- monoclinic Ba2SrCaC4O12 (space group Pm): r²SCAN V/N 14.0 Å³ per atom
- CsNaO (space group P4/nmm): DFT-LDA (remark: doubtful: it relaxed to a cell whose proportions differ from the given one's by over 8%) V/N 19.2 Å³ per atom
- tetragonal V3Mn2Co (space group P4/mmm): GGA-PBEsol unit-cell parameter a 2.848 Å, unit cell dimension c 8.494 Å, calculated density 7.751 g/cm3, average nearest-neighbor distance ⟨dNN⟩ 2.450 Å, average bond length from Co to its 8 closest atoms 2.482 Å
- chalcopyrite CGSe (space group I-42d), (100) biaxial strain, ε = +0.5%: HSE theoretical minimum direct energy gap 1.343 eV, energy difference ΔE with respect to the unstrained lattice 0.301 meV per atom, mean in-plane stress σ∥ (positive = tensile) 0.425 GPa; vs experiment: unstrained CuGaSe2 (chalcopyrite, I-42d): band gap 1.63 eV (298 K)
- orthorhombic Cu2TiSnO6 (space group Pmm2): r2SCAN+D3(BJ) (remark: not the ground state; doubtful: two programs disagree under rVV10) b lattice parameter 7.469 Å
- hexagonal NaAgTe (space group P6_3/mmc): SevenNet-l3i5 (machine-learned potential) (remark: without LO-TO splitting) highest-frequency Γ mode without LO–TO splitting 143 cm-1
- tetragonal FeIr4Ge3 (space group P4/mmm): GGA-PBEsol formation energy from the elements 0.01 eV atom⁻¹
- cubic antiperovskite Sr3NSb: r²SCAN unit-cell parameter a 5.195 Å, calculated density 4.722 g/cm3, average nearest-neighbor distance ⟨dNN⟩ 2.812 Å, shortest bond length from Sb to its first coordination sphere 3.673 Å, longest Sb bond length in the first coordination shell 3.673 Å; vs experiment: a = 5.173 Å (cubic antiperovskite)
- tetragonal GaPSe4 (space group P-42c): PBEsol+D3(BJ) (remark: doubtful: it relaxed to a cell whose proportions differ from the given one's by over 8%) theoretical bandgap energy 1.09 eV
- trigonal La3As2Bi (space group P-3m1): SCAN formation energy from the elements -1.59 eV atom⁻¹
- cubic HfZr3O (space group Pm-3m): r²SCAN formation energy from the elements -1.19 eV atom⁻¹
- tetragonal CrAu5 (space group P4/mmm): MACE-MPA-0 (machine-learned potential) (remark: not the ground state) V/N 17.8 Å³ per atom
- In3Ga5P2As6 (space group R3m), +0.8% biaxial strain in the (0001) plane: GW (G₀W₀@r2SCAN) theoretical minimum direct energy gap 0.754 eV
- orthorhombic Sr2Ru4Ge2AsP (space group Amm2), (100) biaxial strain, ε = +2%: HSEsol+SOC V/N 18.7 Å³ per atom
- HfZr2S6 (space group P-31m): r2SCAN+D3(BJ) V/N 22.6 Å³ per atom
- tetragonal MgLaIrGe2 (space group I-4m2): GGA-PBEsol theoretical bandgap energy 0.00 eV
- Rb2GaF5 (space group P4/mmm): r2SCAN+SOC conduction-band effective mass 0.57 m_0
- tetragonal Pt8Ga (space group I4/mmm): PET-OMat-S (machine-learned potential) G_VRH 45.38 GPa, aggregate Young's modulus Y (VRH) 127.7 GPa, C11 306.7 GPa, C12 167.8 GPa, C13 212.6 GPa, C33 257.0 GPa
- hexagonal Zr3RhSi3Ge2 (space group P-62m): HSEsol+SOC (remark: doubtful) mean density of states in a window of roughly ±0.2 eV centred on EF 0.371 states/eV per atom
- tetragonal BaCaZn (space group P4/nmm): r2SCAN+SOC V/N 36.3 Å³ per atom
- Nb2TiSiC4 (space group P3m1): OFR2 mean density of states in a window of roughly ±0.2 eV centred on EF 0.475 states/eV per atom
- tetragonal TiNbCu2 (space group P4/mmm), lattice fixed to that of TiNbZn2: r²SCAN mean density of states in a window of roughly ±0.2 eV centred on EF 1.095 states/eV per atom, average vF 3.689 10⁵ m/s, Drude plasma energy ħω_p averaged over directions 5.836 eV, in-plane Drude plasma frequency 6.189 eV, free-carrier plasma energy in the c direction 5.056 eV, mean ρ0 × λ over crystal directions 6.486 10⁻¹⁶ Ω m²
- L12 Pt3Sn (space group Pm-3m), +1% biaxial strain in the (111) plane, other dimensions held: vdW-DF-C09 wavenumber of the lowest-lying optical phonon at the Brillouin zone centre (negative if imaginary) 83.94 cm-1
- tetragonal TiMo5Sb2 (space group P-4m2): GGA-PBEsol electron-phonon resistivity at 300 K 19.9 μΩ·cm
- tetragonal CsMg4P3 (space group P4/mmm): GGA-PBEsol wavenumber of the lowest-lying optical phonon at the Brillouin zone centre (negative if imaginary) 40.98 cm-1, average high-frequency dielectric constant 6.815, static refractive index n(0) averaged over directions 2.611
- antiperovskite Ca3NBi (space group Pm-3m): PET-OMAD-S (machine-learned potential) bulk modulus 59 GPa
- cubic Au7Sn (space group Fm-3m): MACE-MPA-0 (machine-learned potential) bulk modulus 118 GPa
- monoclinic PbBrI (space group P2_1/m), (100) biaxial strain, ε = +1%: vdW-DF2 theoretical minimum direct energy gap 2.440 eV
- TaMoPtNi (space group Pmmm): TM mean density of states in a window of roughly ±0.2 eV centred on EF 0.757 states/eV per atom, average vF 3.721 10⁵ m/s
- α-strontium metasilicate, (001) in-plane biaxial strain of +3.6%, no out-of-plane cell relaxation: r²SCAN total (electronic + ionic) dielectric constant 8.7; vs experiment: unstrained SrSiO3 (C2/c): static permittivity 7 (approximate value)
- tetragonal BaLi2Te2 (space group I4/mmm): revTPSS V/N 28.4 Å³ per atom
- orthorhombic SbAsS2F2 (space group Pmn2_1): r2SCAN+D3(BJ) V/N 17.6 Å³ per atom